Simulation summary

Ir₂Si₂Sr(100) surface in I4/mmm, 12.3 Å slab by BLYP => density of states within about 0.2 eV of the Fermi level 0.467 states/eV per atom
Cd₂MgS₂Se in Cm, V(Cd) (q = 0) center (site 4 of 4), 36-atom host supercell, chemical potentials taken from the elemental phases by PET-OMAD-S (machine-learned potential) => formation energy 3.47 eV
AsGeLa₄S₂ in P2/m, V(La) (q = 0) center (next to 1 As, 2 Ge and 3 S), 32-atom host supercell by r2SCAN+SOC => density of states within about 0.4 eV of the Fermi level 0.293 states/eV per atom
ScBi2InO6 in R3, Sn substituting for Bi (site 2 of 2), 1 in 8 by r2SCAN => substitution energy 0.49 eV
Bi₂F₁₂Mg in P1̄ by r2SCAN+D3(BJ) => mean electron effective mass 0.96 m_e
Pt3TeS2Se3 in Cm, neutral S-on-Se antisite (site 3 of 3), 27-atom cell by HSE06+D3(BJ) => density of states within about 0.4 eV of the Fermi level 0.087 states/eV per atom
In3BiS2SeTe3 in Imm2 by SOGGA (remark: doubtful: it includes the strain energy of another functional's geometry) => energy of mixing from In4S2SeTe3 and Bi4S2SeTe3 in the Imm2 structure 3.014 meV/atom
Ni₇Sn in Fm3̄m, Nᵢ (q = 0) center, Sn-rich limit, 32-atom supercell by LDA (remark: doubtful: it includes the strain energy of another functional's geometry) => formation energy -1.14 eV
Al₃CuNi in P3m1, Cu(Al) (q = 0) center (next to 6 Al, 3 Cu and 3 Ni), 30-atom host supercell by r2SCAN => density of states within about 0.4 eV of the Fermi level 0.208 states/eV per atom
Al₄CN₃Zr₈ in P3̄m1, F(N) center (site 2 of 2), 1-in-9 replacement by PBEsol => density of states within about 0.4 eV of the Fermi level 0.424 states/eV per atom
ordered In₀.₂Al₀.₈As₀.₆Sb₀.₄ in Cm, In(As) (q = 0) center (site 2 of 3), 30-atom host supercell by r2SCAN => mean outward shift of the defect site's first shell of neighbours 0.147 Å, largest shift of a host atom 0.229 Å
double perovskite La₂LiMoO₆, V(Mo) (q = 0) center, 40-atom host supercell by HSE06 (remark: doubtful: two programs disagree under PBEsol) => largest spin moment on one atom 0.782 μB
Cu₂Si₂Yb(100) surface in I4/mmm, 3.9 Å slab by HSE06 (remark: doubtful: it includes the strain energy of another functional's geometry) => surface energy 1.37 J/m2
AlP₃Si(001) surface in Pnma, 9.1 Å slab by revTPSS (remark: doubtful: it includes the strain energy of another functional's geometry) => surface energy 0.73 J/m2
cation-ordered rock-salt trilithium niobate by PBE0 => theoretical widest gap near the Fermi level 6.395 eV, theoretical gap between filled and empty levels 6.395 eV
BaSrIr4CuSb3 in I212121 by LDA (VWN) => theoretical band gap 0.00 eV